1. BaSr2Lu2O5Te (space group I4mm): r2SCAN average volume per atom 19.5 Å³/atom